Simulation summary

Within PBE0-D3(BJ)//ωB97X-D3(BJ), the reactant complex of the gas-phase ligand exchange Ru(CH3)Cp(CO)2 + AlH3 → RuH(CH3)(CO)2 + AlH2Cp (multiplicity = 1) (remark: not checked against measurements) is found to have an enthalpy at 298 K relative to the separated reactants of -49.7 kJ/mol.
Within LAK on r²SCAN geometries, a Zn atom (bonded to 4 O; 2.71 Å from the defect) at an O vacancy holding one H (charge +1; as H on metal; the missing O was bonded to 4 Zn; nearest metals Zn at 1.8 Å, Zn at 1.9 Å, Zn at 1.9 Å, Zn at 2.7 Å and Ga at 3.8 Å) in amorphous gallium-zinc oxide (1:5 Ga:Zn) (remark: such values missed their lab check; a learned potential made the glass) is found to have a quadrupole coupling C_Q of ⁶⁷Zn of 35.3 MHz.
Within transition-state theory on HSE06-D3(BJ)//r²SCAN+rVV10, pivalic acid adsorbed on amorphous Si3N4 with 4.3 NH2 and 4.3 NH per nm² (1.16 nm² cell) (remark: not checked against measurements; one patch of a glass that a learned potential made; the slab has a lower form) is found to have a Arrhenius activation energy of molecular desorption (250 °C) of 1.02 eV, a log10 of the rate constant of molecular desorption in s⁻¹ (150 °C) of 5.6, a log10 of the rate constant of molecular desorption in s⁻¹ (250 °C) of 8.0, a log10 of the rate constant of molecular desorption in s⁻¹ (350 °C) of 9.6 and a log10 of the rate constant of molecular desorption in s⁻¹ (450 °C) of 10.7.
Within r²SCAN, dangling bond on a silicon atom with two Si and one O nearest neighbors, in the vicinity of the SiO2/Si(001) interface (1.2 Å into the Si from interface 1, total charge 0, reaction: Si• + HF → Si-F + H) (remark: one path at one site in one model; the released atom ends up bonded, not free; more than one step, with one saddle converged; not checked against measurements) is found to have an energy of the transition state relative to the neutral dangling bond alone and HF in the gas of 0.52 eV.
Within ωB97M-V//r²SCAN+rVV10, the reaction O-AlMe(OiPr)* + O3 → O-Al(OiPr)(OOOMe)* (oxidant's insertion; following O-H* + AlMe2(OiPr) → O-AlMe(OiPr)* + CH4; the grafted Al is bonded to one O and one OH of the surface) on α-Al2O3(0001), hydroxylated, 15.3 bridging OH groups/nm² (in-plane supercell area 1.37 nm²) (remark: not checked against measurements) is found to have a reaction energy (from the separated reactants to the product) of -3.88 eV and a reaction energy (from the separated reactants to the product, at the best site found) of -3.91 eV.
an isolated pair of neutral Y and I atoms (lowest electronic state found, relative to the separate atoms) was studied in scalar-relativistic Hartree-Fock (remark: not checked against measurements), where its interaction energy (1.4 Å apart) equals 65.01 eV, its interaction energy (1.5 Å apart) equals 46.45 eV, its interaction energy (1.6 Å apart) equals 32.93 eV, its interaction energy (1.8 Å apart) equals 15.09 eV, its interaction energy (2 Å apart) equals 5.717 eV and its interaction energy (2.2 Å apart) equals 0.817 eV.
Within optB88-vdW//rev-vdW-DF2, the reaction AlH3(N(CH3)3)* → AlH2(N(CH3)3)* + H* on Al-terminated θ-CuAl2(001) precovered with 8.2 Cl per nm² (slab cell with a surface area of 1.46 nm²) (remark: the same calculation in rev-vdW-DF2 missed its lab check on clean surfaces' barriers; the surface itself rearranges; the saddle has no imaginary mode on a rigid slab; the layer rearranges into a higher form than its reference, and a lower one may exist) is found to have an activation barrier from the adsorbed reactant of 0.56 eV.
Sc at the (10-11)[1-210] symmetric tilt grain boundary in hcp Ru (one solute atom per 0.66 nm²) was studied in PBEsol (remark: only its sign in r2SCAN was checked against measurements), where its Rice-Wang change in the work of separation per solute atom (negative if embrittling) (solute left where the cleavage finds it) equals -0.99 eV.
Within scalar-relativistic LDA, a pair of neutral Re and Bi atoms in vacuum (lowest potential curve found, separated-atom asymptote set to zero) (remark: not checked against measurements) is found to have an interaction energy (0.45 Å apart) of 8118.4 eV, an interaction energy (0.5 Å apart) of 5630.8 eV, an interaction energy (0.6 Å apart) of 2923.4 eV, an interaction energy (0.7 Å apart) of 1634.8 eV, an interaction energy (0.8 Å apart) of 955.3 eV and an interaction energy (0.9 Å apart) of 578.7 eV.
an isolated pair of neutral Ga and Te atoms (lowest electronic state found, relative to the separate atoms) was studied in scalar-relativistic MP2 (remark: not checked against measurements), where its interaction energy (0.8 Å apart) equals 469.3 eV, its interaction energy (0.9 Å apart) equals 284.6 eV, its interaction energy (1 Å apart) equals 174.2 eV, its interaction energy (1.1 Å apart) equals 108.7 eV, its interaction energy (1.2 Å apart) equals 68.99 eV and its interaction energy (1.3 Å apart) equals 44.17 eV.
Within HSE06 on r²SCAN geometries, BN in F-43m (in shear on (111) along [11-2], other stresses relaxed) (remark: the same calculation in r2SCAN missed its lab check) is found to have an ideal shear strength (estimated at r2SCAN's peak strain) of 72.7 GPa.
HfCl4 adsorbed on a full inhibitor layer of 2,2,6,6-tetramethyl-3,5-heptanedione (enol) (bound by Hthd → C11H19O2* + ½ H2; 1.3 per nm²), less one molecule per cell, on bare W(110) surface (in-plane cell area 1.48 nm², pressure of the gas 10 Pa) was studied in transition-state theory on r²SCAN+rVV10 (remark: not checked against measurements; with estimated vibrations), where its log10 of the equilibrium fractional coverage by the intact molecule, ignoring reactions (250 °C) equals 0.0.
Within ωB97M-V//ωB97X-D3(BJ), the gas-phase dissociation Ni(CO)(N2)⁺ → Ni(N2)⁺ + CO (remark: not checked against measurements; unsure, as CCSD(T) disagrees; the double hybrid and the other functionals disagree) is found to have a dissociation energy at 0 K of 1.68 eV.
Within r²SCAN, a Zn atom (bonded to 5 O; 3.86 Å from the defect) at an O vacancy holding one H (charge +1; as H on metal; the missing O was bonded to 2 In and 2 Zn; nearest metals Zn at 1.8 Å, Zn at 1.8 Å, In at 2.6 Å, In at 2.7 Å and Ga at 2.8 Å) in a-InGaZnO4 model prepared by cooling at 270 K/ps (remark: not checked against measurements; a learned potential made the glass; without the cell's charged background, about 0.2 eV higher per unit of positive charge; with the core hole its sign may differ) is found to have an initial-state Zn 1s binding-energy shift (relative to its element's mean in the defect-free film) of 0.17 eV and an initial-state Zn 1s binding-energy shift (relative to the same atom without the defect) of -0.03 eV.
The reaction O-H* + RuCp2 → O-Ru(C5H5)* + CpH (RuCp2 = bis(cyclopentadienyl)ruthenium) on non-crystalline HfO2 with 6.7 surface OH groups per square nanometer (in-plane cell area 1.19 nm², pressure of the gas 10 Pa) was studied in transition-state theory on ωB97M-V//r²SCAN+rVV10 (remark: not checked against measurements; one patch of a glass that a learned potential made), where its Arrhenius activation energy of desorption of the gaseous product (250 °C) equals 0.89 eV and its log10 of the rate constant of desorption of the gaseous product in s⁻¹ (250 °C) equals 9.4.
Rh (fcc) Σ=3 symmetric tilt GB, GB plane (111), rotation axis [1-10] was studied in RPBE (remark: the same calculation in r2SCAN missed its lab check; sensitive to the k-points), where its grain boundary energy equals 0.107 J/m².
the elementary step CoI* → Co* + I* on the (110) surface of CoAl with mixed Al/Co termination was studied in r²SCAN+rVV10//rev-vdW-DF2 (remark: this method puts whole depositions too far uphill; the energy of spin polarization is rev-vdW-DF2's; the program warned about an electronic state; the slab's lower magnetic state isn't used), where its reaction energy (each species adsorbed separately) equals -0.22 eV.
Within ωB97X-D3(BJ), gaseous TeBr2⁻ (doublet, anion of: tellurium dibromide) is found to have a harmonic wavenumber (mode 1 of 3 in ascending order) of 27 cm-1, a harmonic wavenumber (mode 2 of 3 in ascending order) of 167 cm-1 and a harmonic wavenumber (mode 3 of 3 in ascending order) of 170 cm-1.
An I atom (bonded to Hf, and to 3 Mo of the surface) of intact adsorbed HfI4 on O-covered Mo(110) (0.50 ML, threefold sites, 2×1) (at a coverage of 0.89/nm²) was studied in RPBE ΔSCF on r²SCAN+rVV10 geometries (remark: not checked against measurements), where its core-level I 3d5/2 binding-energy shift (relative to I bonded to Hf in gaseous HfI4, after adding the adsorbate-free surface's work function) equals -1.47 eV.
Within r²SCAN-D4/SMD//B3LYP-D4, the aqueous cleavage of the Si-O bond of Si(OH)3-OSO2OH (a cluster model of SiO2 in sulfuric acid) by H3PO4 (plus 3 explicit H2O, etchant conc. 1 M, proceeding associatively) (remark: this method missed its lab check) is found to have a Gibbs energy of the reactant complex relative to the separated reactants (25 °C) of -37.2 kJ/mol, a Gibbs energy of the first transition state relative to the separated reactants (Si-O forms, 25 °C) of 3.9 kJ/mol, a Gibbs energy of the intermediate relative to the separated reactants (adduct, 25 °C) of -3.8 kJ/mol and a Gibbs energy of the product complex relative to the separated reactants (25 °C) of -41.2 kJ/mol.
Within LAK on r²SCAN geometries, an O atom (bonded to 1 In and 2 Ga; 3.62 Å from the defect) at an O vacancy holding one H (charge -1; as H on metal; the missing O was bonded to 1 In and 2 Ga; nearest metals In at 1.5 Å, Ga at 1.7 Å, Ga at 2.7 Å, Ga at 3.5 Å and In at 3.7 Å) in amorphous indium-gallium oxide (1:1 In:Ga) (remark: such values missed their lab check; a learned potential made the glass; metals trap two of the electrons, and in HSE06 such forms are almost never as stable as charge +1) is found to have a quadrupole coupling C_Q of ¹⁷O of 5.20 MHz.
One CO2 molecule in P-doped silica glass (PSG, atomic P/Si = 1/8, Si32P4O74 supercell) (at the saddle point of the bottleneck found in one amorphous cell, encircled by 7 Si, 1 P and 8 O atoms, centered 2.04 Å from the closest unperturbed network atom, C and O making the closest contact at 2.48 Å) was studied in r²SCAN+rVV10 (remark: the glass is a bond-switching model), where its harmonic wavenumber of the guest with the glass held still (highest mode) equals 2420 cm-1, its harmonic wavenumber of the guest with the glass held still (2nd highest mode) equals 1350 cm-1, its harmonic wavenumber of the guest with the glass held still (3rd highest mode) equals 640 cm-1, its harmonic wavenumber of the guest with the glass held still (4th highest mode) equals 630 cm-1, its harmonic wavenumber of the guest with the glass held still (5th highest mode) equals 310 cm-1 and its harmonic wavenumber of the guest with the glass held still (6th highest mode) equals 220 cm-1.
Within r²SCAN, interstitial Os (Os_i) in OsSi (osmium silicide) in Pm-3m (remark: this method missed its lab check on diffusion in compounds; a lower path may exist; uses lower magnetic states in which it wasn't relaxed) is found to have a migration barrier of 0.80 eV and an activation energy of diffusion, formation plus migration (stoichiometric crystal at 300 °C) of 9.75 eV.
Within ωB97M-V//ωB97X-D3(BJ), the splitting of a free SnF2Br2 molecule into neutral SnF2Br and Br fragments (remark: not checked against measurements) is found to have a bond dissociation energy at 0 K of 2.94 eV.
Within r²SCAN, rock salt Al0.75Sc0.25N with La on 4.17% of the cation sites (stress-free, one quasi-random Al34Sc12La2N48 cell) (remark: the same calculation in r2SCAN+rVV10 missed its lab check) is found to have an energy relative to the wurtzite phase of 324.0 meV per formula unit.
An ordered monolayer of the carboxylic acid C5H10O2 (R-COOH → RCOO* + ½ H2, R = butyl) on pristine Ta(110) (grafting density 4.35 molecules/nm², 1 per simulation cell) was studied in BEEF-vdW on rev-vdW-DF2 geometries (remark: not checked against measurements), where its work function of the uncoated surface equals 5.01 eV.
An O atom (bonded to 3 In and 1 Zn; 3.07 Å from the defect) at an O vacancy (charge +2; the missing O was bonded to 3 In and 1 Zn; nearest metals In at 2.1 Å, In at 2.4 Å, Zn at 2.5 Å, In at 2.8 Å and Zn at 3.1 Å) in amorphous In-Ga-Zn oxide (In:Ga:Zn = 2:1:1) was studied in r²SCAN (remark: not checked against measurements; a learned potential made the glass; includes a lasting rearrangement of the glass; without the cell's charged background, about 0.2 eV higher per unit of positive charge; with the core hole its sign may differ), where its initial-state O 1s binding-energy shift (relative to its element's mean in the defect-free film) equals 0.28 eV and its initial-state O 1s binding-energy shift (relative to the same atom without the defect) equals 0.13 eV.
Within PBEsol on r²SCAN+rVV10 geometries, a shorted capacitor of polar (Pca21) HfO2 (001) between O-ended RuO2(100) electrodes (8 cation planes thick, rutile RuO2 strained to fit the film, abrupt single-domain model, polarization counted from cubic fluorite) (remark: the same calculation in HSE06 missed its lab check; an electrode reconstructed; sensitive to spin) is found to have an electron barrier (interface that the polarization points away from) of 3.55 eV, an electron barrier (interface that the polarization points toward) of 2.00 eV, a hole barrier (interface that the polarization points away from) of 0.79 eV and a hole barrier (interface that the polarization points toward) of 2.35 eV.
YWC2 (yttrium tungsten carbide) in Pnma (after r2SCAN structural relaxation, unit cell with b < a < c) was studied in r²SCAN + spin-orbit coupling + Boltzmann transport with a constant mean free path (remark: not checked against measurements), where its transverse orbital magnetoresistance Δρ/ρ (averaged over three axes, with field times mean free path at 100 T nm) equals 3.0 %, its transverse orbital magnetoresistance Δρ/ρ (averaged over three axes, with field times mean free path at 1000 T nm) equals 79 %, its longitudinal orbital magnetoresistance Δρ/ρ (averaged over three axes, with field times mean free path at 100 T nm) equals 0.76 % and its longitudinal orbital magnetoresistance Δρ/ρ (averaged over three axes, with field times mean free path at 1000 T nm) equals 15 %.
Within r²SCAN+rVV10, the reaction O-SiH2(NEt2)* + H2O + H2O → O-SiH2(OH)* + HNEt2 + H2O (co-reactant's ligand exchange; following O-H* + SiH2(NEt2)2 → O-SiH2(NEt2)* + HNEt2; the grafted Si is bonded to one O of the surface) on α-cristobalite SiO2(101) with 4.9 single silanols per nm² (1.63 nm² cell) is found to have a length of the new Si-O bond in the product of 1.64 Å.
Within PBEsol on r²SCAN+rVV10 geometries, an unsupported 8-cation-layer Hf0.5Zr0.5O2 (110) slab cleaved from the monoclinic P21/c phase (alternating Hf and Zr planes, 3 O per surface per 38 Å² cell replaced by 2 F each) (remark: not checked against measurements) is found to have a surface energy (mean of both faces, relative to the crystal and free HF and H2O at 0 K) of -0.67 J/m2, an energy relative to the bulk monoclinic (P21/c) phase and free HF and H2O at 0 K of -200.2 meV per cation, an energy of the crystal that it was cut from relative to the bulk monoclinic (P21/c) phase of 0.1 meV per cation, an energy change from the bare film (per O replaced by 2 F, taking up HF and giving off H2O, negative if favorable) of -1.687 eV and a magnitude of the difference between its faces' vacuum levels of 0.16 eV.
Within r²SCAN+rVV10, rock salt Al0.75Sc0.25N with In on 12.5% of the cation sites (stress-free, one quasi-random Al30Sc12In6N48 cell) is found to have a volume per cation site of 19.29 Å³.